Calculated properties

When ordered In0.5Ga0.5Sb in P3m1 ((10-10) in-plane biaxial strain of -1%) is calculated with DFT (LDA), the lowest Γ-point phonon frequency excluding acoustic modes (imaginary reported as negative) is 28.44 cm-1.
When Fe3RuSi4 in R3 is calculated with PET-OMat-S (machine-learned potential), the lowest Γ-point phonon frequency excluding acoustic modes (imaginary reported as negative) is 182.3 cm-1.